DFT results

| Compound | Symmetry | System | Method | Remark | Result |
|---|---|---|---|---|---|
| Si2N2O | Cmc2_1 | P-for-Si substitution (P_Si), overall spin moment 1 μB when the defect charge is -2, 0 μB when it is -3, metastable arrangement when it is -2 | DFT-r2SCAN | it has rearranged away from the named sites; one charge is never the lowest (negative U) | offset ΔQ of the potential energy curve minima for charge states -2 and -3 2.57 amu^½ Å; ΔR_max between charge states -2 and -3 0.32 angstrom |
| ZrSiO4 | I4_1/amd | F-vacancy pair (F_O–V_O), charge -1, atom: F with 2 Zr at 2.09 to 2.28 Å, 1 O at 2.42 Å and 1 Si at 2.42 Å, part of the defect | DFT-r2SCAN | - | net Bader charge on F in the ground state -0.79 e |
| amorphous indium-gallium oxide (1:5 In:Ga) | - | O atom (bonded to 2 In and 1 Ga; 3.92 Å from the defect) at an O vacancy (charge +2; the missing O was bonded to 2 In and 2 Ga; nearest metals Ga at 1.7 Å, Ga at 2.2 Å, In at 2.5 Å, In at 2.9 Å and Ga at 3.1 Å) | LAK on r²SCAN geometries | such values missed their lab check; a learned potential made the glass; includes a lasting rearrangement of the glass | oxygen-17 quadrupolar coupling C_Q 3.61 MHz |
| hexagonal La2O3 | P-3m1 | Co-for-La substitution (Co_La), charge +3, spin 5/2, about Cs symmetry, nucleus: La with 7 O at 2.34 to 2.72 Å, 3.99 Å from the atom with the most spin, mean of 2 alike | DD-PBE0 on HSE06 geometries | hardly checked against measurements for such a metal; a lower, rearranged state exists; the isotropic part lacks core polarization | ¹³⁹La isotropic hyperfine coupling constant 3.58 MHz; ¹³⁹La dipolar hyperfine term A_dip (A∥ = A_iso + 2A_dip) 1.05 MHz |
| amorphous gallium-zinc oxide (5:1 Ga:Zn) | - | O atom (neighbours Ga at 1.89 Å (which has 4 O), Ga at 1.91 Å (5 O), Ga at 2.05 Å (5 O); 2.55 Å from the defect) at an O vacancy (charge +2; the missing O was bonded to 3 Ga and 1 Zn; nearest metals Ga at 1.9 Å, Ga at 2.3 Å, Zn at 2.5 Å, Ga at 2.8 Å and Ga at 3.0 Å), broadened by 1 eV, energy scale aligned to the experimental peak of ZnO | r²SCAN with a full core hole | not checked against measurements; a learned potential made the glass; includes a lasting rearrangement of the glass | O K-edge XAS peak cross-section (1st of 3 peaks) 1.64 Mb; O K-edge absorption cross section at the 2nd of 3 peaks 0.83 Mb; O K-edge XANES peak cross-section (peak 3 of 3) 0.53 Mb |
| CHF3 adsorbate on a clean GaAs(110) substrate | - | non-dissociative adsorption, θ = 0.74 nm⁻² | r²SCAN+rVV10 | - | closest nonbonded contact between adsorbate F and surface Ga 2.65 angstrom; maximum change in C–F bond length upon adsorption 0.024 angstrom; maximum change in C–H bond length upon adsorption -0.001 angstrom |
| Ir(C2H4)2Cp adsorbed on Ir(211) precovered with 7.7 CO per nm² | - | 1.82 nm² cell | rev-vdW-DF2 | - | shortest iridium-iridium bond from adsorbate to surface 2.60 angstrom; shortest C–Ir bond length between adsorbate and surface 2.11 angstrom; shortest H–Ir bond length between adsorbate and surface 1.76 angstrom; longest iridium-carbon bond length in the adsorbate 2.37 angstrom; d_max(C-C) within the adsorbate 1.51 angstrom; C–H bond length in the adsorbate 1.28 angstrom |
| alpha-quartz SiO2 | P3_221 | Hf-Zr pair (Hf_Si–Zr_Si), charge -1, spin 1/2, about C1 symmetry, nucleus: Si with 4 O at 1.58 to 1.63 Å, 5.16 Å from the atom with the most spin | PBEsol on HSE06 geometries | a lower, rearranged state exists | atomic spin population (Voronoi partitioning) 0.005 electrons |
| CuAu-I ordered In0.5Ga0.5As | P-4m2 | Be-S pair (Be_Ga–S_As), In and Ga in alternate (001) planes (the real alloy is mostly random), charge 0, Cs symmetry, local vibrational mode: the 3rd highest of 3 | DFT-r2SCAN | - | harmonic vibrational frequency 324 cm⁻¹; harmonic vibrational frequency (64-site supercell, single k-point) 318 cm⁻¹ |
| AlSb (F-43m) with Ge replacing 3.12% of the Al atoms (5.4×10²⁰ cm⁻³) | - | without spin-orbit coupling, r2SCAN+rVV10 cell size and shape kept as before doping, periodically spaced neutral dopants | HSE06 on r²SCAN geometries | not checked against measurements | host-core-aligned shift of the valence band maximum (VBM) with doping -0.016 eV; unfolded weight at the valence band edge E_v 100 %; Ge-projected weight of the valence-band edge 0.6 %; minority-minus-majority spin splitting of the valence band maximum (VBM) 0.012 eV; CBM shift upon doping, with host-core alignment 0.010 eV; retained spectral weight at the conduction band minimum (CBM) 85 % |
| hydrogen interstitial (H_i) in amorphous In-Sn oxide with In:Sn = 5:1 | - | 155-atom model no. 5 | DD-PBE0 + transition-state theory with r²SCAN prefactors | a learned potential made the glass; the activation energy is too high, to judge by measurements on In-Ga-Zn oxides | lg(D / cm² s⁻¹) at 100 °C for q = +1 -18.7; lg(D / cm² s⁻¹) at 200 °C for q = +1 -15.2; lg(D / cm² s⁻¹) at 300 °C for q = +1 -12.9; lg(D / cm² s⁻¹) at 400 °C for q = +1 -11.4 |
| near-interface H interstitial in Al2O3/Si(001) | - | 0.8 Å into the Si from interface 1, the upper (001) face of Si against Al2O3, bonded to 1 O at charge +1, bonded to 1 Si at charge -1 | DFT-HSE06 | one site in one model; one charge is only metastable; its rebonding leaves an atom further out short of a bond; its depth differs with its charge; this method missed its lab check | thermodynamic charge-state transition energy (+1/-1) from the top of the silicon valence band 1.30 eV; trap level depth E_c − E_t for the +1/-1 transition, relative to E_c of silicon -0.17 eV; Fermi level above the amorphous Al2O3 VBM at which charge states +1 and -1 have equal formation energy 3.48 eV; (+1/-1) charge transition level below the CBM of amorphous Al2O3 1.95 eV |
| Al(N(CH3)2)2 adsorbed on Al-terminated NiAl(100) | - | - | rev-vdW-DF2 | this method missed its lab check | formation energy relative to Al(s), CH4(g), NH3(g) and H2(g) 0.81 eV |
| amorphous Ta2O5 surface at a coverage of 4.7 OH per nm² | - | surface Ta atom (bonded to 5 O, and to N of the adsorbate; 3.7 Å below the adsorbate-free surface's top heavy atom) beside intact adsorbed SiMe3(NMe2), 0.79 nm⁻² coverage | r²SCAN ΔSCF on r²SCAN+rVV10 geometries | its lab check passed, but had no case like this; one small patch, and a learned potential made the glass; the surface is metastable, as it has a lower form; at best metastable, as a reacted form is lower; less sure for a transition metal in a compound | ΔBE(Ta 4f7/2) vs. the substrate peak -0.28 eV; initial-state contribution to the Ta 4f7/2 core-level shift relative to the substrate peak -0.20 eV; relaxation contribution to the Ta 4f7/2 chemical shift with respect to the substrate peak -0.08 eV |
| protolytic elimination of HCl from W(NH2)3Cl2 + NH3 to form W(NH2)4Cl in the gas phase | - | - | PW6B95-D3(BJ)//ωB97X-D3(BJ) | the same calculation in ωB97M-V missed its lab check on transition metals' reaction enthalpies; strong spin-orbit coupling is left out | heat of reaction ΔH at 298 K 57.6 kJ/mol |
| hydroxylated rutile SnO2(110), with 4.7 terminal OH and 4.7 bridging OH per nm² | - | reaction O-Sn(OMe)3* + H2O → O-Sn(OH)(OMe)2* + MeOH (co-reactant's ligand exchange; following O-H* + Sn(OMe)4 → O-Sn(OMe)3* + MeOH; the grafted Sn is bonded to one O and one OH of the surface), lateral cell size 1.29 nm² | r²SCAN+rVV10 | sensitive to the slab's thickness; the starting surface has a lower form; charges from the smooth valence density | AIM charge of the reacting Sn atom in the transition structure 2.50 e; AIM charge of the reacting H atom in the transition structure 0.64 e |
| fluorinated MgO(111), with 13.1 F per nm² | - | reaction MgCl* + F* + HCl(g) → MgCl2* + HF(g) at a top Mg atom (originally bonded to 3 O and 3 F), A = 1.22 nm² per surface cell | ωB97M-V//r²SCAN+rVV10 | not checked against measurements; a state may be metastable | ΔE_uptake of the ligand 0.81 eV |
| uncovered Ru(0001) substrate | - | one impact of a neutral 25 eV H atom, projectile launched perpendicular to the surface, aimed to miss top-layer ruthenium by 0.77 Å and ruthenium 2.0 Å deep by 1.30 Å, 0 K substrate, depths taken from the highest host atom, negative above it | r²SCAN molecular dynamics | one trajectory, not a mean; leaves out the loss to the electrons, which may be larger | projectile kinetic energy E_k at time 13.5 fs 25.08 eV |
| Si(100)-(2×1), with one H on each dimer atom | - | band of the skeletal bend at CH bonded to two C and Hf (mixed with the bend of CH bonded to two C and Hf; the highest in wavenumber of 3 such; 2 modes per cell) at the reacting site after the step Si-H* + Hf(MeCp)2Me(OMe) → Si-Hf(MeCp)2(OMe)* + CH4, 1.2 nm² cell | r²SCAN+rVV10 | not checked against measurements; the product may have lower forms | integrated IR absorption intensity per cell, polarised along the surface normal 4.2 km/mol |
| H interstitial in 3:1:2 (In:Sn:Zn) amorphous In-Sn-Zn oxide | - | 145-atom model no. 3 | DFT-r2SCAN | a learned potential made the glass; the activation energy is too high, to judge by measurements on In-Ga-Zn oxides | long-range migration barrier from the lowest-energy site, charge state +1 1.20 eV |
| amorphous indium gallium zinc oxide with an atomic ratio of In:Ga:Zn = 1:3:2 | - | O atom (bonded to 1 In, 2 Ga and 1 Zn; 3.54 Å from the defect) at interstitial H (charge +1; as a hydroxyl; nearest metals Ga at 2.4 Å, Ga at 2.5 Å, Ga at 2.5 Å, Zn at 2.6 Å and In at 3.1 Å) | DFT-r2SCAN | not checked against measurements; a learned potential made the glass; without the cell's charged background, about 0.2 eV higher per unit of positive charge; with the core hole its sign may differ | O 1s binding energy shift in the initial-state approximation, relative to the O mean in the pristine film -0.12 eV; initial-state O 1s core-level binding energy shift relative to the same atom in the defect-free structure 0.33 eV |
| amorphous indium-gallium oxide (1:2 In:Ga) | - | Ga atom (bonded to 5 O at 1.84 to 2.25 Å), pristine structure from quench run 7 | LAK on r²SCAN geometries | such values missed their lab check; a learned potential made the glass | quadrupole interaction constant C_Q of the ⁷¹Ga nucleus 18.3 MHz |
| bare cubic TaN(100), distorted | - | surface Ta atom (bonded to 5 N, and to C of the adsorbate; 0.6 Å below the adsorbate-free surface's top heavy atom) beside intact adsorbed AlMe2Cl, coverage 0.65 per nm² | r²SCAN+rVV10 | the thin slab distorts; the surface is metastable, as it has a lower form | min. Ta-N bond distance 2.23 angstrom; maximum Ta–N bond length 2.35 angstrom; substrate–adsorbate bond distance d(Ta–C) 2.61 angstrom |
| clean Y2O3(111) surface of the bixbyite phase | - | ligand transfer O* + PCl3 → O-PCl2* + Cl*, which hands Cl to a top Y atom (originally bonded to 5 O), A = 1.94 nm² per surface cell | rev-vdW-DF2//r²SCAN+rVV10 | not checked against measurements | E_ads before reaction (negative = bound) -0.81 eV |